Computed values

DFT (r2SCAN) run on Zr36WAl17C18 [#187] finished: energy of formation = -0.70 eV/atom
r²SCAN+U run on Ac2Zn2O5 [#62] finished: energy of formation = -2.79 eV/atom
DFT (r2SCAN) run on Hf4Zr3TiO16 [#1] finished: energy of formation = -3.68 eV/atom
DFT (r2SCAN) run on Be2AlSi2N5 [#4] finished: energy of formation = -1.41 eV/atom
r²SCAN+U run on inverse trirutile Cr2WO6 finished: energy of formation = -2.32 eV/atom
DFT (r2SCAN) run on LiMgAl3TiSi2O12 [#4] finished: energy of formation = -3.12 eV/atom
DFT (r2SCAN) run on UHf3C4 [Cmmm] finished: energy of formation = -0.86 eV/atom
DFT (r2SCAN) run on gadolinium titanium oxysulfide [#139] finished: energy of formation = -3.17 eV/atom
DFT (r2SCAN) run on Hf8Ti24CuC20S16 [#166], spin-unpolarized finished: energy of formation = -1.26 eV/atom
r²SCAN+rVV10 run on YCu2As2 [#164], spin-unpolarized finished: energy of formation = -0.73 eV/atom
hybrid DFT (HSE06) run on Sc7ZrV7O29(CO3) [#8] finished: energy of formation = -2.91 eV/atom
DFT (r2SCAN) run on Y2MoO6 [#13] finished: energy of formation = -3.20 eV/atom
DFT (r2SCAN) run on Sc5Ta3B4C6 [P3m1] finished: energy of formation = -0.79 eV/atom
r²SCAN+rVV10 run on dipotassium sulfide [#38] finished: energy of formation = -1.26 eV/atom; vs lab value: K2S (Fm-3m): formation enthalpy = -365 kJ/mol (298 K)
DFT (r2SCAN) run on Co2GaGe [#4] finished: energy of formation = -0.12 eV/atom
DFT (r2SCAN) run on Cs2WSiN4 [F-43m] finished: energy of formation = -0.90 eV/atom
hybrid DFT (HSE06) run on SiSe2 [I-42d] finished: energy of formation = -0.53 eV/atom; vs lab value: SiSe2 (phase not stated): formation enthalpy = -177.6 kJ/mol, or -0.6136 eV/atom (single crystal, 298.15 K, fluorine combustion calorimetry)
DFT (r2SCAN) run on Re2OsCu [#63] finished: energy of formation = 0.17 eV/atom
r²SCAN+rVV10 run on CdAl2F8 [#86] finished: energy of formation = -3.43 eV/atom
HSEsol run on CuIn5S8 [#166] finished: energy of formation = -0.68 eV/atom
r²SCAN+U run on Sr8MgV3O16 [#12] finished: energy of formation = -3.00 eV/atom
DFT (r2SCAN) run on Ca3Hf5C5O3 [#123] finished: energy of formation = -1.81 eV/atom
DFT (r2SCAN) run on Ta7Ni18Pd3 [#59] finished: energy of formation = -0.34 eV/atom
DFT (r2SCAN) run on OsTe15O48 [#148] finished: energy of formation = -0.93 eV/atom